Computed values

HISS gives an O vacancy with added 2 H near the interface of amorphous SiO2 on amorphous InGaZnO4 (1.3 Å into the amorphous InGaZnO4 from interface 1) (remark: one site in one model; the glass itself may hold the carrier; the passivant doesn't stay bonded at the defect; includes a wider rearrangement of the stack; an unsure charge correction; the same calculation in HSE06 missed its lab check) an E(+4/+2) − EV, with EV of amorphous InGaZnO4 of 3.03 eV.

LAK on r²SCAN geometries gives a Ga atom (bonded to 4 O; 3.79 Å from the defect) at interstitial H (charge -1; as H on metal; nearest metals Ga at 1.7 Å, Ga at 2.0 Å, Ga at 2.5 Å, Zn at 2.9 Å and Ga at 3.1 Å) in amorphous Ga-Zn oxide (Ga:Zn = 5:1) (remark: such values missed their lab check; a learned potential made the glass; usually not the lowest form at this charge) a ⁷¹Ga quadrupole coupling C_Q (eQV_zz/h) of 14.1 MHz.

r²SCAN gives a Zn atom (bonded to 4 O; 2.52 Å from the defect) at an O vacancy holding one H (charge -1; as H on metal; the missing O was bonded to 3 In; nearest metals In at 1.9 Å, In at 2.0 Å, In at 2.2 Å, Zn at 3.0 Å and In at 3.1 Å) in amorphous InGaZnO4 (remark: such values missed their lab check; a learned potential made the glass; it may ionize in a larger cell; metals trap two of the electrons, and in HSE06 such forms are almost never as stable as charge +1) a ⁶⁷Zn quadrupole coupling constant (C_Q) of -24.9 MHz and a η (EFG) of 0.67.

RPBE//rev-vdW-DF2 predicts that CuI* + * → Cu* + I* on Al-terminated θ-CuAl2(001), with * a surface site (remark: the saddle has no imaginary mode on a rigid slab; the surface itself rearranges) has an intrinsic activation energy of the surface step, from the adsorbed reactant of 0.42 eV and a transition-state level on the energy profile, with the gas-phase reactant as zero of -2.13 eV.

r²SCAN + defect scattering theory predicts that a Si monovacancy in trimolybdenum silicide (Pm-3n) (remark: not checked against measurements) has a residual resistivity per atomic percent in the dilute limit of 6.99 μΩ cm per at.%.

r²SCAN+rVV10 predicts that a rutile-based superlattice of TiO2 and SiO2 layered parallel to the (110) plane (1 and 3 cation planes in turn, stress-free, space group Pmm2, the ideal rutile cell's axes a ≤ b) (remark: this method missed its lab check; undoped rutile TiO2 comes out much too soft) has a polar soft-mode frequency ωSM along a of 352 1/cm, a soft-mode frequency along the b axis of 352 1/cm, a soft-mode frequency ωs in the c direction of 140 1/cm, a fractional soft-mode contribution to ε_ion along a of 0.38, a soft-mode fraction of the ionic dielectric constant along b of 0.38 and a c-axis soft-mode contribution normalized to the c-axis ionic dielectric constant of 0.15.

r²SCAN with HSE06 band edges gives Ni on B's site in zinc-blende BP (F-43m) (remark: this method missed its lab check) a most positive stable charge of 1 e.

r²SCAN+rVV10 gives B1-phase GaN with Mg occupying 25% and Zr occupying 25% of cation sites (zero stress, one Ga24Mg12Zr12N48 special quasirandom structure (SQS)) an effective coordination number of gallium of 5.7, a mean bond distance of Ga to its bonded neighbours of 2.139 Å, an effective coordination number of zirconium of 5.9, a mean bond distance of Zr to its bonded neighbours of 2.191 Å, an effective coordination number of magnesium of 5.9 and a mean bond distance of Mg to its bonded neighbours of 2.217 Å.

PBEsol on rescaled r²SCAN geometries predicts that a substrate-free layer, 0.75 nm thick, parallel to the (001) plane of titanium monosilicide (Pnma) (12 atomic layers thick, each surface Si/Ti-terminated and cut 1.13 Å above the underlying Si/Ti layer, T = 300 K, current in the [010] direction) (remark: not checked against measurements) has a ballistic conductance per unit width of 3.49 G₀/nm, a ballistic conductance per unit cross-sectional area of 0.363 ×10¹⁵ S/m², an area-normalized ballistic conductance relative to bulk of 1.38 and a σ/σ_bulk (same constant τ) of 0.831.

RPBE//r²SCAN+rVV10 gives the reaction PHC(CH3)3* → PC(CH3)3* + H* (decomposition of an adsorbed fragment; the group's H moves to a surface Si atom that is three or more bonds from its site, and its P atom bonds to a surface Si atom that is two bonds from its site) at the two atoms of one dimer (Si-PHC(CH3)3 and Si-H) on otherwise clean Si(001)-2×1 (2.36 nm² cell) (remark: not checked against measurements) a ΔE_rxn of -0.29 eV and a best-site reaction energy to the product, among the sites sampled of -0.74 eV.

a collision-limit estimate on ωB97M-V//PBE0-D3(BJ) predicts that the gas-phase reaction [SrBr2]2 → 2 SrBr2 (remark: not checked against measurements) has a maximum possible log10 k∞ at 200 °C, k∞ in s⁻¹ of -5.7, a maximum possible log10 k∞ at 300 °C, k∞ in s⁻¹ of -1.4 and a maximum possible log10 k∞ at 400 °C, k∞ in s⁻¹ of 1.7.

r²SCAN gives a Ge vacancy in the core of the 30° partial dislocation of Shockley type in germanium (Fd-3m) (Burgers vector 1/6⟨112⟩, line along ⟨110⟩, glide plane (111), core structure: glide set, with its core atoms paired along the line, one defect per 16.1 Å of line) a lowest-energy site to core center distance (q = -1) of 2.1 Å and a ΔV/V (Voronoi) of its most favorable site in the clean core (q = -1) of 8.5 %.

ωB97M-V//ωB97X-D3(BJ) predicts that the gas-phase dissociation GeH2(NH2) → GeH2 + NH2 (remark: not checked against measurements) has a BDE(0 K) of 2.48 eV.

r²SCAN on HSE06 geometries predicts that an oxygen–silicon divacancy in quartz (silica) (P3221) (charge +1, spin 1/2, about C1 symmetry, nucleus: Si with 4 O at 1.60 to 1.64 Å, 4.33 Å from the atom with the most spin) (remark: this charge is never the stable one) has a Voronoi spin population of the atom of -0.001 electrons.

PBE0-D3(BJ)/SMD//B3LYP-D4 gives F⁻-induced Si–H bond scission in the SiGe model cluster Si(GeH3)2(SiH3)–H in water (extra explicit waters: 3, etchant: 1 M, mechanism: associative) (remark: this method missed its lab check) a free energy of the pre-reaction complex with respect to the isolated reactants at 25 °C of 36.5 kJ/mol, a G(TS1) − G(separated reactants) for Si–F formation at 25 °C of 61.9 kJ/mol, a ΔG(separated reactants → intermediate adduct) at 25 °C of 56.5 kJ/mol, a Gibbs energy change from the separated reactants to transition state 2 (Si–H bond scission accompanied by hydrogen transfer) at 25 °C of 123.7 kJ/mol and a Gibbs free energy of the product complex relative to the separated reactants at 25 °C of 9.5 kJ/mol.

LC-ωPBE-D3(BJ)/SMD//B3LYP-D4 predicts that the aqueous cleavage of the Si-O bond of SiF2-O in the ring SiF2O(SiH2O) (a cluster model of strained SiO2) by acid hydrolysis with H3O⁺ (extra explicit waters: 3, etchant: 1 M, mechanism: associative) (remark: this method missed its lab check; the change with temperature is unreliable; rough, as its top isn't a saddle; probably too high, as the hydronium must stay beside the bond) has a per-bond log10 TST rate (rate in s⁻¹) for 1 M etchant at T = 80 °C of 5.8 and a per-bond log10 TST rate (rate in s⁻¹) for 1 M etchant at T = 160 °C of 5.5.